Simulation summary

Task: estimate the r²SCAN result for an O atom (bonded to 2 In, 1 Ga and 1 Zn at 1.90 to 2.19 Å) in melt-quenched amorphous InGaZnO4 (quench rate 3 K/ps) (defect-free, quenched sample 3) (remark: such values missed their lab check; a learned potential made the glass; the sign means little, as η is near 1).
Answer: ¹⁷O NMR quadrupolar coupling parameter C_Q -2.18 MHz and asymmetry η_Q of the quadrupole coupling tensor 0.95